crystal & symmetry & method & result \\
\hline
tetragonal Nb5WSn2 & P-4m2 & PET-OMAD-S (machine-learned potential) & modulus of rigidity (Hill average) 61.60 GPa; VRH Young's modulus 164.8 GPa; c11 278.9 GPa; c12 118.4 GPa; c13 108.0 GPa; c33 295.3 GPa \\
cubic NiGaAl & F-43m & SevenNet-0 (machine-learned potential) & modulus of rigidity (Hill average) 29.51 GPa; VRH Young's modulus 81.56 GPa; c11 147.4 GPa; c12 98.56 GPa; c44 33.52 GPa; Voigt-Reuss-Hill Poisson ratio ν_VRH 0.382 \\
trigonal SrOsRuO6 & P312 & MACE-MPA-0 (machine-learned potential) & modulus of rigidity (Hill average) 31.64 GPa; VRH Young's modulus 83.62 GPa; maximum phonon frequency at Γ (simulation cell) 583.6 cm^-1; energy of mixing ΔE_mix (reference states: SrRu2O6 and SrOs2O6, both in space group P-31m) -21.85 meV/atom; Voigt-Reuss-Hill Poisson ratio ν_VRH 0.321; longitudinal wave velocity of the polycrystalline aggregate 4.474 km/s \\
trigonal BaSr2ZnSi2O8 & P-3m1 & rigid-ion Morse (force field) & modulus of rigidity (Hill average) 46.52 GPa; VRH Young's modulus 119.4 GPa; c11 157.7 GPa; c12 69.06 GPa; c13 36.06 GPa; c33 229.3 GPa \\